Relaxed structures from a DFT study of these cases:
- the reaction Zr(CF3COO)3* + F* + CF3COOH(g) → Zr(CF3COO)4* + HF(g) at the added Zr atom (originally bonded to 6 F) on β-ZrF4(100) with one added ZrF4 unit
- the reaction Zr(CF3COO)4* → Zr(CF3COO)4(g) at the added Zr atom (originally bonded to 6 F) on β-ZrF4(100) with one added ZrF4 unit
- the reaction Zr* + 4 F* → ZrF4(g) at the added Zr atom (originally bonded to 6 F) on β-ZrF4(100) with one added ZrF4 unit
- the reaction Zr* + 4 F* + 4 CF3COOH(g) → Zr(CF3COO)4(g) + 4 HF(g) at the added Zr atom (originally bonded to 6 F) on β-ZrF4(100) with one added ZrF4 unit
- the etch reaction ZrF4(s) + 4 CF3COOH(g) → Zr(CF3COO)4(g) + 4 HF(g) of bulk ZrF4 (C2/c)
- the added Zr atom (originally bonded to 6 F) carrying 3 CF3COO (the surface has 3 F fewer) on β-ZrF4(100) with one added ZrF4 unit
- the added Zr atom (originally bonded to 6 F) carrying 4 CF3COO (the surface has 4 F fewer) on β-ZrF4(100) with one added ZrF4 unit

They can include metastable forms and reference structures, such as a clean host or a free molecule. Learned potentials proposed many of the starting structures, and made any amorphous part.

A slab (C8F140O8Zr33), relaxed in r2SCAN+rVV10 with the first 54 atoms held:
189
Lattice="12.5928 0 0 3.1541 12.1914 0 0 0 35" pbc="T T F"
F 8.293 0.229 6.013
F 3.203 1.425 6
F 3.574 6.325 6.014
F 11.076 7.521 6
F 10.513 4.226 6.604
F 6.764 6.041 6.618
F 5.794 10.322 6.604
F 14.638 12.137 6.617
F 1.495 4.386 6.896
F 9.369 10.482 6.896
F 5.878 0.895 7.079
F 13.751 6.991 7.079
F 4.005 3.724 7.285
F 11.879 9.819 7.285
Zr 4.113 1.719 7.613
Zr 2.83 5.574 7.57
Zr 11.987 7.815 7.613
Zr 10.704 11.67 7.57
F 10.845 2.102 8.087
F 6.126 8.197 8.088
F 8.74 5.354 8.188
F 4.021 11.45 8.188
F 11.486 5.972 8.32
F 6.767 12.068 8.32
F 4.787 5.819 8.4
F 12.66 11.915 8.4
Zr 11.532 0.152 8.48
Zr 10.416 4.125 8.471
Zr 6.812 6.248 8.48
Zr 5.697 10.221 8.471
F 7.436 0.999 9.049
F 2.662 2.151 9
F 2.717 7.094 9.049
F 10.536 8.247 9.001
F 0.376 1.393 9.327
F 5.309 2.244 9.284
F 8.855 3.015 9.265
F 12.305 3.808 9.312
F 6.688 4.335 9.289
F 8.249 7.488 9.327
F 13.182 8.34 9.285
F 4.135 9.111 9.265
F 7.586 9.904 9.312
F 14.561 10.431 9.289
F 2.225 4.56 9.396
F 10.1 10.656 9.396
F 10.72 0.757 10.428
Zr 7.088 2.545 10.386
Zr 1.327 2.974 10.4
F 10.132 5.055 10.414
F 6.001 6.853 10.428
Zr 2.369 8.641 10.386
Zr 9.201 9.069 10.4
F 5.413 11.15 10.414
F 6.211 0.957 11.447
F 1.822 1.195 11.448
F 14.073 7.05 11.449
F 11.001 9.471 11.436
F 8.642 1.644 11.492
F 3.096 3.333 11.493
F 8.031 4.052 11.464
F 13.384 4.637 11.544
F 9.709 7.295 11.456
F 3.921 7.742 11.492
F 3.314 10.154 11.453
F 8.693 10.741 11.541
F 12.274 2.46 11.557
F 5.632 3.48 11.565
F 7.561 8.557 11.57
F 13.504 9.568 11.554
Zr 4.663 11.489 12.338
F 12.211 0.1 12.373
Zr 10.603 1.464 12.373
F 10.29 3.487 12.393
Zr 9.378 5.384 12.351
F 7.492 6.188 12.359
Zr 5.89 7.559 12.362
F 5.576 9.584 12.401
F 5.091 5.686 12.746
F 6.668 11.809 12.74
F 11.387 5.685 12.77
F 12.963 11.777 12.754
F 2.683 5.157 13.116
F 4.607 1.791 13.151
Zr 4.308 3.817 13.174
Zr 13.391 5.978 13.16
F 12.479 7.892 13.186
Zr 12.157 9.912 13.156
F 10.565 11.302 13.155
Zr 8.68 12.091 13.166
F 10.412 8.944 13.812
F 1.517 0.648 13.969
F 6.886 1.291 13.987
F 9.296 1.776 13.995
F 8.631 4.3 14.044
F 9.368 6.72 13.973
F 2.204 7.319 13.951
F 4.575 7.871 13.974
F 14.117 9.737 14.022
F 8.242 10.161 13.976
F 3.885 10.429 14.005
F 11.816 1.888 14.07
F 2.68 2.826 14.059
F 6.208 3.654 14.122
F 13.1 4.053 14.063
F 7.08 7.924 14.097
F 4.865 0.223 15.129
Zr 0.988 2.299 15.143
F 4.155 4.643 15.096
F 12.721 6.303 15.096
Zr 8.862 8.447 15.075
Zr 3.071 8.801 15.069
F 12.053 10.604 15.122
Zr 7.829 2.715 15.175
F 9.755 10.197 15.914
F 10.665 7.765 16.029
F 4.919 9.333 15.997
F 13.908 8.28 16.116
F 12.756 0.641 16.174
F 8.152 0.807 16.179
F 9.6 3.027 16.2
F 2.604 1.409 16.255
F 6.1 2.229 16.307
F 1.942 3.828 16.261
F 8.276 6.844 16.286
F 3.552 7.086 16.257
F 12.191 3.03 16.494
F 7.479 4.299 16.525
F 7.502 9.19 16.457
F 2.667 10.287 16.487
Zr 3.391 5.133 17.045
Zr 4.502 1.138 17.066
F 11.489 5.366 17.097
Zr 12.404 7.205 17.063
Zr 11.136 11.125 17.088
F 5.448 5.524 17.231
F 6.776 11.436 17.179
F 13.212 11.758 17.22
F 14.062 5.955 17.274
F 4.096 3.177 17.387
F 12.118 9.358 17.372
F 9.334 12.136 17.518
Zr 5.859 9.674 17.772
Zr 15.141 11.81 17.863
Zr 10.759 3.51 17.981
Zr 7.408 5.872 17.953
F 6.325 7.667 18.068
F 4.525 11.411 18.144
F 9.259 4.967 18.219
F 9.846 9.672 18.323
F 11.752 1.507 18.464
F 4.239 8.986 18.532
F 11.016 7.286 18.586
F 9.396 2.436 18.776
F 4.252 1.071 18.936
F 3.399 5.26 18.918
O 13.547 7.763 18.863
F 8.555 7.33 19.028
O 11.405 11.655 19.09
F 11.817 4.07 19.445
F 14.655 10.878 19.439
F 6.844 5.099 19.57
O 6.881 9.954 19.554
C 13.218 8.316 19.929
F 6.946 1.71 19.971
Zr 10.043 8.509 20.011
C 10.704 11.627 20.148
O 12.137 8.894 20.207
F 2.835 7.876 20.73
C 7.1 9.478 20.703
O 10.164 10.645 20.671
C 7.388 0.808 20.852
O 10.285 6.597 21.047
C 14.208 8.205 21.116
O 8.143 8.923 21.061
F 8.572 1.204 21.323
F 4.906 10.212 21.256
F 14.252 9.326 21.826
C 5.977 9.609 21.765
F 6.525 0.733 21.857
F 13.724 7.223 21.91
C 10.493 7.166 22.164
F 5.631 8.394 22.188
O 10.465 8.411 22.255
F 6.425 10.319 22.798
F 11.492 5.232 23.079
C 10.752 6.289 23.402
F 9.573 5.859 23.876
F 11.369 6.981 24.353

A slab (C8F140O8Zr33), relaxed in r2SCAN+rVV10 with the first 54 atoms held:
189
Lattice="12.5928 0 0 3.1541 12.1914 0 0 0 35" pbc="T T F"
F 8.293 0.229 6.013
F 3.203 1.425 6
F 3.574 6.325 6.014
F 11.076 7.521 6
F 10.513 4.226 6.604
F 6.764 6.041 6.618
F 5.794 10.322 6.604
F 14.638 12.137 6.617
F 1.495 4.386 6.896
F 9.369 10.482 6.896
F 5.878 0.895 7.079
F 13.751 6.991 7.079
F 4.005 3.724 7.285
F 11.879 9.819 7.285
Zr 4.113 1.719 7.613
Zr 2.83 5.574 7.57
Zr 11.987 7.815 7.613
Zr 10.704 11.67 7.57
F 10.845 2.102 8.087
F 6.126 8.197 8.088
F 8.74 5.354 8.188
F 4.021 11.45 8.188
F 11.486 5.972 8.32
F 6.767 12.068 8.32
F 4.787 5.819 8.4
F 12.66 11.915 8.4
Zr 11.532 0.152 8.48
Zr 10.416 4.125 8.471
Zr 6.812 6.248 8.48
Zr 5.697 10.221 8.471
F 7.436 0.999 9.049
F 2.662 2.151 9
F 2.717 7.094 9.049
F 10.536 8.247 9.001
F 0.376 1.393 9.327
F 5.309 2.244 9.284
F 8.855 3.015 9.265
F 12.305 3.808 9.312
F 6.688 4.335 9.289
F 8.249 7.488 9.327
F 13.182 8.34 9.285
F 4.135 9.111 9.265
F 7.586 9.904 9.312
F 14.561 10.431 9.289
F 2.225 4.56 9.396
F 10.1 10.656 9.396
F 10.72 0.757 10.428
Zr 7.088 2.545 10.386
Zr 1.327 2.974 10.4
F 10.132 5.055 10.414
F 6.001 6.853 10.428
Zr 2.369 8.641 10.386
Zr 9.201 9.069 10.4
F 5.413 11.15 10.414
F 6.184 0.956 11.432
F 11.02 9.488 11.429
F 1.827 1.184 11.45
F 8.636 1.627 11.482
F 3.102 3.326 11.467
F 5.619 3.486 11.544
F 8.034 4.044 11.456
F 14.066 7.07 11.478
F 9.724 7.309 11.456
F 3.92 7.742 11.51
F 3.315 10.145 11.472
F 8.706 10.736 11.546
F 12.294 2.442 11.564
F 13.381 4.638 11.555
F 7.559 8.559 11.565
F 13.507 9.565 11.568
F 10.313 3.484 12.343
Zr 9.389 5.393 12.333
F 7.499 6.187 12.324
F 12.211 0.083 12.383
Zr 10.61 1.461 12.359
Zr 5.891 7.558 12.369
F 5.577 9.582 12.399
Zr 4.665 11.482 12.351
F 6.669 11.805 12.748
F 5.085 5.703 12.77
F 11.39 5.7 12.785
F 12.972 11.767 12.772
Zr 4.287 3.816 13.146
F 2.681 5.18 13.071
F 4.582 1.791 13.174
Zr 13.396 5.987 13.196
F 12.479 7.891 13.248
Zr 12.162 9.904 13.158
F 10.579 11.315 13.187
Zr 8.68 12.088 13.16
F 10.378 8.964 13.764
F 6.886 1.333 13.892
F 9.311 1.788 13.949
F 1.505 0.638 13.973
F 2.611 2.833 13.994
F 6.195 3.689 14.043
F 8.658 4.292 13.964
F 9.351 6.708 13.986
F 2.216 7.317 14.023
F 4.612 7.915 14.041
F 8.254 10.178 13.985
F 11.816 1.881 14.07
F 13.073 4.064 14.063
F 7.104 7.898 14.076
F 14.137 9.719 14.057
F 3.951 10.414 14.084
F 4.943 0.224 15.143
Zr 0.979 2.305 15.129
Zr 7.817 2.733 15.075
F 4.054 4.575 15.064
Zr 8.86 8.445 15.083
Zr 3.103 8.813 15.148
F 12.76 6.263 15.164
F 12.067 10.572 15.154
F 10.793 7.783 15.864
F 8.193 0.85 16.046
F 9.797 10.152 15.976
F 9.567 3.06 16.145
F 0.2 0.683 16.199
F 2.654 1.412 16.207
F 6.086 2.332 16.229
F 7.485 4.417 16.229
F 13.886 8.28 16.223
F 1.86 3.833 16.286
F 3.514 7.061 16.266
F 7.413 9.216 16.314
F 8.37 6.91 16.423
F 4.812 9.28 16.383
F 12.127 3.07 16.467
F 15.187 10.324 16.495
Zr 3.324 5.126 17.028
F 5.37 5.437 16.976
Zr 11.225 11.22 17.038
Zr 4.553 1.176 17.058
Zr 12.32 7.249 17.099
F 13.285 11.867 17.094
F 11.438 5.445 17.243
F 6.904 11.454 17.282
F 4.03 3.176 17.396
F 14.047 6.03 17.374
F 6.352 0.162 17.456
F 12.138 9.389 17.514
Zr 7.243 5.684 17.843
Zr 10.683 3.47 17.946
F 6.233 7.477 17.905
Zr 15.19 11.84 17.871
Zr 6.109 9.633 18.023
F 9.168 4.894 18.096
F 4.51 11.316 18.124
F 10.367 7.685 18.284
F 9.925 10.215 18.363
F 11.781 1.552 18.478
F 9.327 2.337 18.651
F 7.935 8.891 18.791
F 4.453 1.157 18.948
F 6.621 4.264 18.928
F 3.518 5.337 18.886
O 11.791 11.732 19.081
O 12.71 7.191 19.208
F 4.753 8.996 19.191
F 14.577 10.924 19.419
F 11.523 4.121 19.532
O 8.037 6.504 19.696
Zr 9.731 8.836 19.836
O 6.613 10.79 19.832
C 11.81 11.164 20.186
C 12.181 6.978 20.325
O 11.372 10.016 20.478
C 7.541 11.048 20.618
F 13.898 5.382 20.735
O 11.081 7.401 20.748
O 8.676 10.506 20.716
C 7.787 6.95 20.842
F 5.56 6.229 20.868
F 10.008 0.771 20.971
C 13.025 6.17 21.343
O 8.418 7.906 21.344
F 3.028 0.653 21.409
C 12.41 11.95 21.379
C 6.646 6.288 21.644
C 7.271 12.139 21.685
F 5.157 0.769 21.797
F 7.006 5.049 21.982
F 8.236 0.239 22.103
F 12.249 5.445 22.14
F 13.697 7.061 22.094
F 13.137 11.144 22.148
F 6.362 6.976 22.741
F 7.089 11.522 22.866

A slab (C8F140O8Zr33), relaxed in r2SCAN+rVV10 with the first 54 atoms held:
189
Lattice="12.5928 0 0 3.1541 12.1914 0 0 0 35" pbc="T T F"
F 8.293 0.229 6.013
F 3.203 1.425 6
F 3.574 6.325 6.014
F 11.076 7.521 6
F 10.513 4.226 6.604
F 6.764 6.041 6.618
F 5.794 10.322 6.604
F 14.638 12.137 6.617
F 1.495 4.386 6.896
F 9.369 10.482 6.896
F 5.878 0.895 7.079
F 13.751 6.991 7.079
F 4.005 3.724 7.285
F 11.879 9.819 7.285
Zr 4.113 1.719 7.613
Zr 2.83 5.574 7.57
Zr 11.987 7.815 7.613
Zr 10.704 11.67 7.57
F 10.845 2.102 8.087
F 6.126 8.197 8.088
F 8.74 5.354 8.188
F 4.021 11.45 8.188
F 11.486 5.972 8.32
F 6.767 12.068 8.32
F 4.787 5.819 8.4
F 12.66 11.915 8.4
Zr 11.532 0.152 8.48
Zr 10.416 4.125 8.471
Zr 6.812 6.248 8.48
Zr 5.697 10.221 8.471
F 7.436 0.999 9.049
F 2.662 2.151 9
F 2.717 7.094 9.049
F 10.536 8.247 9.001
F 0.376 1.393 9.327
F 5.309 2.244 9.284
F 8.855 3.015 9.265
F 12.305 3.808 9.312
F 6.688 4.335 9.289
F 8.249 7.488 9.327
F 13.182 8.34 9.285
F 4.135 9.111 9.265
F 7.586 9.904 9.312
F 14.561 10.431 9.289
F 2.225 4.56 9.396
F 10.1 10.656 9.396
F 10.72 0.757 10.428
Zr 7.088 2.545 10.386
Zr 1.327 2.974 10.4
F 10.132 5.055 10.414
F 6.001 6.853 10.428
Zr 2.369 8.641 10.386
Zr 9.201 9.069 10.4
F 5.413 11.15 10.414
F 6.184 0.956 11.432
F 11.02 9.488 11.429
F 1.826 1.183 11.45
F 8.636 1.627 11.482
F 3.101 3.325 11.467
F 5.618 3.486 11.544
F 8.034 4.043 11.456
F 14.066 7.07 11.477
F 9.724 7.309 11.456
F 3.92 7.742 11.51
F 3.314 10.145 11.472
F 8.705 10.736 11.546
F 12.294 2.442 11.565
F 13.381 4.638 11.555
F 7.56 8.559 11.565
F 13.507 9.565 11.568
F 10.313 3.484 12.343
Zr 9.389 5.393 12.333
F 7.499 6.187 12.324
F 12.211 0.083 12.384
Zr 10.61 1.461 12.359
Zr 5.891 7.558 12.369
F 5.577 9.582 12.399
Zr 4.665 11.482 12.351
F 6.669 11.804 12.749
F 5.085 5.704 12.77
F 11.39 5.7 12.785
F 12.972 11.767 12.772
Zr 4.287 3.816 13.147
F 2.681 5.179 13.07
F 4.582 1.791 13.172
Zr 13.396 5.987 13.196
F 12.479 7.891 13.248
Zr 12.162 9.904 13.159
F 10.578 11.315 13.188
Zr 8.68 12.088 13.159
F 10.378 8.963 13.764
F 6.886 1.333 13.892
F 9.311 1.788 13.949
F 1.505 0.639 13.973
F 2.613 2.833 13.997
F 6.195 3.69 14.043
F 8.657 4.292 13.963
F 9.351 6.708 13.987
F 2.216 7.317 14.023
F 4.612 7.916 14.041
F 8.254 10.177 13.986
F 11.815 1.881 14.071
F 13.074 4.062 14.062
F 7.104 7.897 14.077
F 14.137 9.72 14.057
F 3.952 10.414 14.084
F 4.943 0.225 15.142
Zr 0.978 2.305 15.129
Zr 7.817 2.732 15.076
F 4.054 4.578 15.064
Zr 8.86 8.445 15.083
Zr 3.103 8.813 15.148
F 12.761 6.261 15.164
F 12.067 10.571 15.154
F 10.794 7.783 15.864
F 8.193 0.85 16.046
F 9.797 10.151 15.977
F 9.567 3.06 16.145
F 0.2 0.682 16.199
F 2.654 1.412 16.209
F 6.086 2.332 16.229
F 7.485 4.418 16.228
F 13.885 8.28 16.223
F 1.86 3.834 16.286
F 3.514 7.062 16.267
F 7.413 9.215 16.314
F 8.371 6.91 16.423
F 4.812 9.28 16.383
F 12.128 3.07 16.467
F 15.187 10.324 16.495
Zr 3.323 5.126 17.028
F 5.37 5.438 16.977
Zr 11.225 11.22 17.039
Zr 4.553 1.177 17.057
Zr 12.32 7.249 17.1
F 13.285 11.868 17.094
F 11.439 5.445 17.243
F 6.905 11.454 17.283
F 4.03 3.176 17.395
F 14.047 6.031 17.374
F 6.352 0.162 17.456
F 12.139 9.39 17.515
Zr 7.243 5.685 17.843
Zr 10.683 3.47 17.946
F 6.233 7.477 17.906
Zr 15.19 11.839 17.871
Zr 6.109 9.634 18.023
F 9.168 4.893 18.096
F 4.51 11.316 18.125
F 10.367 7.685 18.285
F 9.925 10.216 18.364
F 11.78 1.551 18.479
F 9.326 2.337 18.651
F 7.935 8.892 18.792
F 4.453 1.158 18.948
F 6.622 4.264 18.927
F 3.516 5.335 18.886
O 11.792 11.733 19.081
O 12.71 7.191 19.208
F 4.755 8.997 19.193
F 14.576 10.921 19.418
F 11.522 4.121 19.533
O 8.038 6.503 19.695
Zr 9.732 8.837 19.837
O 6.614 10.792 19.833
C 11.81 11.165 20.186
C 12.181 6.977 20.326
O 11.372 10.018 20.479
C 7.542 11.049 20.619
F 13.893 5.376 20.735
O 11.082 7.403 20.748
O 8.676 10.505 20.718
C 7.79 6.947 20.842
F 5.563 6.225 20.872
F 10.018 0.766 20.969
C 13.024 6.168 21.343
O 8.419 7.903 21.344
F 3.028 0.652 21.412
C 12.409 11.954 21.378
C 6.652 6.281 21.645
C 7.274 12.142 21.685
F 5.159 0.775 21.789
F 7.013 5.041 21.977
F 8.234 0.256 22.092
F 12.246 5.446 22.141
F 13.7 7.056 22.093
F 13.125 11.148 22.157
F 6.371 6.964 22.745
F 7.1 11.528 22.868

A slab (C8F140O8Zr33), relaxed in r2SCAN+rVV10 with the first 54 atoms held:
189
Lattice="12.5928 0 0 3.1541 12.1914 0 0 0 35" pbc="T T F"
F 8.293 0.229 6.013
F 3.203 1.425 6
F 3.574 6.325 6.014
F 11.076 7.521 6
F 10.513 4.226 6.604
F 6.764 6.041 6.618
F 5.794 10.322 6.604
F 14.638 12.137 6.617
F 1.495 4.386 6.896
F 9.369 10.482 6.896
F 5.878 0.895 7.079
F 13.751 6.991 7.079
F 4.005 3.724 7.285
F 11.879 9.819 7.285
Zr 4.113 1.719 7.613
Zr 2.83 5.574 7.57
Zr 11.987 7.815 7.613
Zr 10.704 11.67 7.57
F 10.845 2.102 8.087
F 6.126 8.197 8.088
F 8.74 5.354 8.188
F 4.021 11.45 8.188
F 11.486 5.972 8.32
F 6.767 12.068 8.32
F 4.787 5.819 8.4
F 12.66 11.915 8.4
Zr 11.532 0.152 8.48
Zr 10.416 4.125 8.471
Zr 6.812 6.248 8.48
Zr 5.697 10.221 8.471
F 7.436 0.999 9.049
F 2.662 2.151 9
F 2.717 7.094 9.049
F 10.536 8.247 9.001
F 0.376 1.393 9.327
F 5.309 2.244 9.284
F 8.855 3.015 9.265
F 12.305 3.808 9.312
F 6.688 4.335 9.289
F 8.249 7.488 9.327
F 13.182 8.34 9.285
F 4.135 9.111 9.265
F 7.586 9.904 9.312
F 14.561 10.431 9.289
F 2.225 4.56 9.396
F 10.1 10.656 9.396
F 10.72 0.757 10.428
Zr 7.088 2.545 10.386
Zr 1.327 2.974 10.4
F 10.132 5.055 10.414
F 6.001 6.853 10.428
Zr 2.369 8.641 10.386
Zr 9.201 9.069 10.4
F 5.413 11.15 10.414
F 6.207 0.957 11.436
F 1.818 1.187 11.442
F 14.06 7.047 11.434
F 8.641 1.634 11.492
F 3.085 3.321 11.508
F 8.037 4.037 11.469
F 13.38 4.65 11.523
F 9.709 7.295 11.462
F 3.907 7.733 11.5
F 10.99 9.465 11.463
F 3.308 10.154 11.462
F 8.692 10.753 11.526
F 12.274 2.46 11.554
F 5.632 3.481 11.575
F 7.558 8.563 11.558
F 13.497 9.551 11.561
F 7.498 6.179 12.321
Zr 5.888 7.557 12.35
Zr 4.662 11.493 12.343
F 12.206 0.098 12.387
Zr 10.598 1.461 12.375
F 10.29 3.485 12.397
Zr 9.379 5.381 12.36
F 5.567 9.581 12.384
F 5.101 5.691 12.767
F 11.395 5.687 12.772
F 6.661 11.801 12.757
F 12.962 11.768 12.767
F 4.594 1.786 13.144
F 2.695 5.156 13.093
Zr 13.411 5.977 13.13
Zr 4.313 3.816 13.193
F 12.489 7.879 13.225
Zr 12.157 9.905 13.176
F 10.566 11.299 13.171
Zr 8.681 12.094 13.154
F 2.226 7.311 13.941
F 10.43 8.932 13.873
F 8.273 10.167 13.943
F 1.508 0.681 13.962
F 6.881 1.307 13.954
F 9.292 1.761 14.004
F 13.119 4.047 14.018
F 8.619 4.281 14.048
F 9.366 6.708 13.987
F 4.604 7.897 13.997
F 7.087 7.892 14.036
F 14.124 9.732 14.024
F 3.92 10.439 14.032
F 11.806 1.921 14.057
F 2.702 2.842 14.11
F 6.193 3.648 14.147
F 4.889 0.218 15.13
Zr 0.974 2.324 15.145
F 4.151 4.662 15.11
F 12.73 6.232 15.102
Zr 8.805 8.458 15.077
Zr 3.101 8.809 15.083
Zr 7.817 2.689 15.184
F 12.02 10.552 15.153
F 9.713 10.133 16.018
F 12.673 0.696 16.128
F 10.618 7.752 16.121
F 13.941 8.204 16.078
F 8.085 0.757 16.167
F 9.587 2.996 16.206
F 7.332 9.204 16.23
F 4.81 9.332 16.17
F 2.556 1.452 16.283
F 6.09 2.207 16.323
F 1.889 3.936 16.264
F 8.263 6.852 16.296
F 3.559 7.053 16.263
F 15.125 10.295 16.445
F 12.177 3.098 16.487
F 7.469 4.292 16.527
Zr 12.395 7.188 16.952
Zr 4.489 1.107 17.065
Zr 3.383 5.13 17.075
F 11.402 5.417 17.13
Zr 11.145 11.069 17.142
F 6.71 11.477 17.138
F 13.164 11.809 17.14
F 5.438 5.466 17.299
F 4.062 3.149 17.356
F 12.292 9.315 17.372
F 14.076 6.09 17.459
F 9.348 12.09 17.583
Zr 15.074 11.834 17.814
Zr 5.862 9.703 17.94
F 4.413 11.383 17.931
Zr 10.724 3.49 17.986
Zr 7.398 5.877 17.95
F 6.357 7.655 17.986
F 9.223 4.931 18.23
F 11.727 1.55 18.44
F 10.193 9.601 18.425
F 7.826 9.698 18.583
F 4.298 8.945 18.732
F 9.342 2.42 18.753
F 4.3 1.07 18.95
F 3.396 5.159 18.952
O 12.016 7.238 18.952
F 8.739 7.288 18.984
O 11.578 11.663 19.137
F 14.601 10.93 19.402
F 11.692 4.124 19.49
F 6.904 5.243 19.655
O 5.94 10.8 19.836
Zr 9.02 9.058 20.096
C 11.847 7.454 20.181
C 11.3 11.376 20.332
F 13.962 6.417 20.489
O 6.9 8.215 20.597
O 10.867 8.006 20.688
C 6.753 11.151 20.709
O 10.414 10.617 20.763
F 9.912 0.685 20.922
O 7.876 10.659 20.991
F 2.2 0.855 21.059
C 12.976 7.012 21.146
C 12.178 12.033 21.43
C 3.148 0.118 21.633
C 7.383 7.758 21.653
F 13.456 8.098 21.76
F 4.169 0.902 21.961
O 8.596 7.976 21.953
F 12.486 6.179 22.06
F 5.321 6.692 22.103
F 12.823 11.066 22.09
F 8.243 0.5 22.288
C 6.523 6.919 22.615
F 5.799 11.77 22.756
F 7.122 5.756 22.866
F 6.385 7.587 23.768
